RPBE//rev-vdW-DF2 run on H₂(a) → 2 H(a), RhAl(110), Al/Rh termination (remark: it probably has a faster way to split) finished: activation barrier from the adsorbed reactant = 0.02 eV, energy of the transition state relative to the gas-phase reactant = -0.28 eV
r2SCAN with semicore states run on amorphous 2:2:1 indium-gallium-zinc oxide, O atom (bonded to 1 In, 1 Ga and 1 Zn at 1.86 to 2.15 Å), no defects, quench #5 (remark: such values missed their lab check; a learned potential made the glass) finished: quadrupole coupling C_Q of ¹⁷O = 5.98 MHz
r2SCAN+rVV10 run on α-cristobalite SiO₂(101) with 4.9 single Si-OH groups per nm², etch step (*O)3Si(OH) + HCl(g) → (*O)2SiCl(OH) + *OH (HCl breaking the Si-O back bond), 1.63 nm² surface cell (remark: this method missed its lab check on barriers) finished: activation barrier (from the adsorbed state) = 1.34 eV, transition-state energy (relative to the separated reactants) = 0.91 eV, reverse barrier = 0.08 eV, overall barrier (largest rise from any state to a later one) = 1.34 eV
rev-vdW-DF2 run on dissociation of adsorbed N(CH₃)₂ into adsorbed CH₃NCH₂ and adsorbed H on the Ru/Si-terminated (110) surface of CsCl-type RuSi (remark: not checked against measurements) finished: reaction energy (each species adsorbed separately) = 0.12 eV
ωB97M(2)//PBE0-D3(BJ) run on gas-phase reaction SnCl2(NMe2)2 → SnCl2(NMe2) + NMe2 (remark: not checked against measurements) finished: bond dissociation enthalpy at 298 K = 231.5 kJ/mol
rev-vdW-DF2 run on Nb/1H-NbS₂ monolayer with one upper-face S monovacancy (one Nb atom, no substrate) (remark: not checked against measurements; a trap on the path costs more to leave) finished: barrier to pass through the sheet from where it lands (from above) = 1.44 eV, barrier to pass through the sheet from where it lands (from below) = 1.71 eV
HSE06 on r2SCAN geometries run on underdense amorphous InGaZnO₄ of density 5.53 g/cm³, O atom (bonded to 4 Zn at 1.96 to 2.01 Å), no defects, quench #6 (remark: such values missed their lab check; a learned potential made the glass) finished: quadrupole coupling C_Q of ¹⁷O = 1.53 MHz
scalar-relativistic PBE0 run on an isolated pair of neutral B and Sr atoms, lowest electronic state found, head-on collision, by centre-of-mass energy (remark: not checked against measurements) finished: distance of closest approach (at 1 eV) = 1.867 Å, distance of closest approach (at 3 eV) = 1.674 Å, distance of closest approach (at 10 eV) = 1.353 Å, distance of closest approach (at 30 eV) = 1.083 Å, distance of closest approach (at 100 eV) = 0.815 Å, distance of closest approach (at 300 eV) = 0.575 Å
r2SCAN run on amorphous In-Ga-Zn oxide (In:Ga:Zn = 2:1:1), O atom (bonded to 2 In and 2 Ga; 3.65 Å from the defect) at an O vacancy holding one H (charge -1; as H on metal; the missing O was bonded to 2 In and 1 Ga; nearest metals In at 1.9 Å, Ga at 2.1 Å, In at 2.3 Å, Zn at 2.7 Å and Zn at 3.2 Å) (remark: such values missed their lab check; a learned potential made the glass; it may ionize in a larger cell; metals trap two of the electrons, and in HSE06 such forms are almost never as stable as charge +1) finished: quadrupole coupling C_Q of ¹⁷O = -2.78 MHz, field-gradient asymmetry η = 0.83
PBEsol on rescaled r2SCAN geometries (VASP) run on SiC (P63mc), In on Si's site at the double Shockley stacking fault (6,2) on (0001), 4H polytype, Zhdanov numbers counted towards the Si face, charge -1 (remark: not checked against measurements; uncertain by about 0.01 eV from the potential step across the fault) finished: segregation energy (on the site nearest the fault plane, negative if bound, from the bulk's hexagonal site, from the side of the polar fault on which the guest's energy is lower) = 0.217 eV, segregation energy (on the lowest site near the fault, negative if bound, from the bulk's hexagonal site, from the side of the polar fault on which the guest's energy is lower) = 0.081 eV
r2SCAN+rVV10 run on a free-standing (11-20) film of 10 cation layers cut from wurtzite (P63mc) AlN, at +2% biaxial strain, bare (remark: not checked against measurements) finished: effective coordination number in cation layer 1 (counted from the surface, mean of both faces) = 3.0, effective coordination number in cation layer 2 (counted from the surface, mean of both faces) = 4.0, effective coordination number in cation layer 3 (counted from the surface, mean of both faces) = 4.0, effective coordination number in cation layer 4 (counted from the surface, mean of both faces) = 4.0, effective coordination number in cation layer 5 (counted from the surface, mean of both faces) = 4.0
r2SCAN-D4/SMD//B3LYP-D4 run on Si–N bond cleavage in Si(NH₂)₃-NHSi(NH₂)₃ (silicon nitride cluster model) via acid hydrolysis with aqueous H₃O⁺, 3 added explicit waters, c(etchant) = 1 mol/L, along the associative path (remark: this method missed its lab check) finished: Gibbs energy of the reactant complex relative to the separated reactants (25 °C) = -49.1 kJ/mol, Gibbs energy of the first transition state relative to the separated reactants (Si-O forms, 25 °C) = -15.5 kJ/mol, Gibbs energy of the first intermediate relative to the separated reactants (adduct, 25 °C) = -44.1 kJ/mol, Gibbs energy of the second intermediate relative to the separated reactants (adduct, 25 °C) = -65.6 kJ/mol, Gibbs energy of the third transition state relative to the separated reactants (H transfer, 25 °C) = -62.3 kJ/mol, Gibbs energy of the third intermediate relative to the separated reactants (adduct, 25 °C) = -96.2 kJ/mol
transition-state theory on RPBE//r2SCAN+rVV10 run on 2×1-reconstructed clean Ge(001) surface at −3.0% biaxial in-plane strain, reaction SiHCl3(g) → SiHCl2* + Cl* (dissociative adsorption; the two halves go to the two atoms of one dimer) at whichever two nearby dimer atoms give the lowest path (bare Ge and bare Ge), 2.41 nm² surface cell (remark: r2SCAN+rVV10 missed its lab check on barriers) finished: log10 of the rate of crossing the barrier in s⁻¹ (from the gas at 1 Torr, per free site, 300 °C) = -6.5, log10 of the rate of crossing the barrier in s⁻¹ (from the gas at 1 Torr, per free site, 400 °C) = -5.4, log10 of the rate of crossing the barrier in s⁻¹ (from the gas at 1 Torr, per free site, 500 °C) = -4.5
optB88-vdW//r2SCAN+rVV10 run on amorphous TiO₂ film surface with an areal OH density of 4.1/nm², reaction O-[C6H11]* + Hf(NMe2)4 → O-Hf(NMe2)3* + [C6H11]NMe2 (Hf(NMe2)4 = tetrakis(dimethylamido)hafnium) at a full inhibitor layer of 3-hexyne (bound by hexyne + H* → C6H11*; 2.7 per nm²), 1.46 nm² supercell (remark: not checked against measurements; one patch of a glass that a learned potential made) finished: transition-state energy (relative to the separated reactants) = -0.09 eV, activation barrier (from the adsorbed state) = 0.85 eV, reaction energy (from the separated reactants to the adsorbed products) = -1.89 eV, reaction energy (from the separated reactants to the separated products) = -1.19 eV
r2SCAN-D4/SMD//B3LYP-D4 run on HF attack on a Si(NH₂)₃-CH₂SiH₃ cluster representing SiCN with Si–C bond rupture in aqueous medium, 3 added explicit waters, c(etchant) = 1 mol/L, along the associative path (remark: this method missed its lab check) finished: Gibbs energy of the product complex relative to the separated reactants (25 °C) = -134.7 kJ/mol
r2SCAN-D4//ωB97X-D3(BJ) run on gas-phase dissociative ionization e⁻ + WCpH2 → WH2⁺ (rearranged) + Cp + 2 e⁻ (remark: not checked against measurements; a ground state's spin is unsure) finished: thermochemical threshold energy at 0 K = 12.44 eV
RPBE//r2SCAN+rVV10 run on clean W(110) surface, full inhibitor layer of methanethiol (bound by MeSH → CH3S* + ½ H2), 1.48 nm² periodic slab, molecular surface concentration 8.1 nm⁻² (remark: r2SCAN+rVV10 missed its lab check on layers' densities and losses; its electronic state is in doubt) finished: mean reaction energy per molecule = -0.90 eV, reaction energy of putting back the most weakly held molecule = 0.55 eV
ωB97M-V//r2SCAN+rVV10 run on CH4 adsorbed on Si(111), with one H on each top Si atom, coverage 0.87 per nm², intact (remark: not checked against measurements) finished: adsorption energy (negative if bound) = -0.11 eV
r2SCAN run on ferroelectric orthorhombic HfO₂, silicon–hydrogen defect pair (Si_Hf–Hᵢ), charge -1, C1 symmetry, local vibrational mode: the 4th highest of 6, a bend or wag of H across its bond to Si (remark: its lab check passed, but had no case like this) finished: harmonic wavenumber = 887 cm-1, harmonic wavenumber (³⁰Si in place of ²⁸Si at the defect's Si) = 882 cm-1, harmonic wavenumber (¹⁸O in place of ¹⁶O at an O 1.64 Å from the defect's Si) = 868 cm-1
r2SCAN run on cubic ScAl₃ (No. 221), chlorine at an interstitial site (Clᵢ), most stable site, Cl next to 4 Al and 2 Sc, host Al displaced off the lattice sites, Cl taken from Cl2 gas (remark: not checked against measurements) finished: solution energy (without zero-point energy) = 3.34 eV, solution energy (with zero-point energy) = 3.36 eV
r2SCAN + transition-state theory with r2SCAN vibrations run on tetragonal Al₂Cu (No. 140), at stoichiometry (remark: this method missed its lab check on diffusion in compounds; a lower path may exist) finished: Arrhenius activation energy at 300 °C of the net-transport (not tracer) diffusivity of Cu (along c) = 1.72 eV, log10 of the net-transport (not tracer) diffusivity of Cu in cm²/s at 100 °C (along c) = -23.5, log10 of the net-transport (not tracer) diffusivity of Cu in cm²/s at 300 °C (along c) = -15.4, log10 of the net-transport (not tracer) diffusivity of Cu in cm²/s at 400 °C (along c) = -13.2, prefactor of the net-transport (not tracer) diffusivity of Cu (along c) = 0.5 cm²/s, activation volume of the net-transport (not tracer) diffusivity of Cu (along c) = 0.43 atomic volumes
HSE06 run on bixbyite In₂O₃, lithium substituting for indium (LiIn), charge -1, spin 1/2, on the In site with 6 O at a mean 2.19 Å, about C1 symmetry, nucleus: O with 4 In at 2.16 to 2.28 Å, 2.64 Å from the atom with the most spin (remark: this charge is never the stable one) finished: principal ¹⁷O hyperfine value (smallest in size) = 0.57 MHz, principal ¹⁷O hyperfine value (middle in size) = 0.97 MHz, principal ¹⁷O hyperfine value (largest in size) = -42.2 MHz, core-polarization part of the isotropic ¹⁷O hyperfine coupling = 12.2 MHz
LAK on r2SCAN geometries run on amorphous In-Ga-Zn oxide (In:Ga:Zn = 4:2:3), In atom (bonded to 5 O; to 6 O without the defect; 3.82 Å from the defect) at an O vacancy (charge +2; the missing O was bonded to 2 In, 1 Ga and 1 Zn; nearest metals Zn at 2.0 Å, In at 2.3 Å, In at 2.4 Å, Ga at 2.5 Å and Ga at 2.7 Å) (remark: such values missed their lab check, which had only other elements; a learned potential made the glass) finished: quadrupole coupling C_Q of ¹¹⁵In = 266 MHz
LAK on r2SCAN geometries run on amorphous 2:3:1 indium-gallium-zinc oxide, In atom (bonded to 5 O; 3.18 Å from the defect) at interstitial H (charge -1; as a hydroxyl; nearest metals Zn at 2.5 Å, Ga at 2.6 Å, In at 2.8 Å, In at 2.9 Å and In at 3.0 Å) (remark: such values missed their lab check, which had only other elements; a learned potential made the glass; metals trap two of the electrons, and in HSE06 such forms are almost never as stable as charge +1; includes a lasting rearrangement of the glass) finished: quadrupole coupling C_Q of ¹¹⁵In = -312 MHz
r2SCAN run on Sc-doped ZnO (P63mc, 2.78% of Zn sites substituted, 1.2×10²¹ cm⁻³), non-SOC calculation, ordered array of neutral impurities, host at its undoped r2SCAN lattice constants (remark: the same calculation in HSE06 missed its lab check) finished: calculated change in the band gap on doping (between the host-like band edges) = 0.043 eV
LDA on r2SCAN+rVV10 geometries run on a free-standing (101) film of 5 cation layers cut from tetragonal (P42/nmc) ZrO2, indexed on a 3.6 × 3.6 × 5.2 Å cell, with 1 × (O added as a peroxide) on each face per 45 Å² cell (remark: not checked against measurements) finished: surface energy (mean of both faces, relative to the crystal and free O2 at 0 K) = 1.25 J/m², energy relative to the bulk monoclinic (P21/c) phase and free O2 at 0 K = 410.5 meV per cation, energy of the crystal that it was cut from relative to the bulk monoclinic (P21/c) phase = 54.7 meV per cation, energy change from the bare film (per O added as a peroxide, taking up O2, negative if favorable) = -0.446 eV, magnitude of the difference between its faces' vacuum levels = 0.00 eV
r2SCAN ΔSCF on r2SCAN+rVV10 geometries run on clean Mo(110) surface, Zr atom (bonded to 3 N and 5 C) of intact adsorbed ZrCp(NMe2)3, surface coverage 0.89 nm⁻² (remark: its lab check passed, but had no case like this; its calibration, in a metal, may not carry over; less sure for a transition metal in a compound) finished: core-level Zr 3d5/2 binding energy (from the Fermi level, calibrated to one measured line) = 180.33 eV
HSE06 on r2SCAN geometries run on amorphous 3:1:2 indium-gallium-zinc oxide, O atom (bonded to 2 In and 1 Zn at 1.93 to 2.13 Å), no defects, quench #3 (remark: such values missed their lab check; a learned potential made the glass) finished: quadrupole coupling C_Q of ¹⁷O = 5.82 MHz
ωB97M-V//ωB97X-D3(BJ) run on the gas-phase dissociation SiHF2 → SiHF + F (remark: not checked against measurements) finished: bond dissociation energy at 0 K = 5.04 eV
ωB97M-V/SMD//B3LYP-D4 with no outer waters run on formation of [Ga(C₃H₄N₂)(OH)(H₂O)₄]²⁺ from [Ga(H₂O)₆]³⁺ and C₃H₃N₂⁻ in aqueous solution with release of H₂O, ligand, in any protonation state: pyrazole (remark: this method missed its lab check; the method's mean absolute error on like measurements is 8.1 log units) finished: log10 of the binding constant at 25 °C = 26.3, standard Gibbs energy of reaction at 25 °C = -149.9 kJ/mol
rev-vdW-DF2 run on antiparallel bilayer of InSe in AbbA CbbC stacking, stacking notation starts at the bottom, capitals mark anions (remark: not checked against measurements) finished: valence band maximum relative to the vacuum above = -5.814 eV, conduction band minimum relative to the vacuum above = -4.897 eV
r2SCAN on r2SCAN+rVV10 geometries run on a free-standing (111) film of 5 cation layers cut from polar orthorhombic (Pca21) Hf0.5Zr0.5O2, polar axis c, Hf and Zr in alternate planes, with 3 H2O taken up on each face and 1 × (H⁺ taken off on the positive face and H⁺ added on the negative face) per 45 Å² cell (remark: not checked against measurements) finished: surface energy (mean of both faces, relative to the crystal and free H2O at 0 K) = 0.00 J/m², energy relative to the bulk monoclinic (P21/c) phase and free H2O at 0 K = 55.9 meV per cation, energy of the crystal that it was cut from relative to the bulk monoclinic (P21/c) phase = 54.6 meV per cation, energy change from the bare film (per cell, taking up H2O, negative if favorable) = -7.984 eV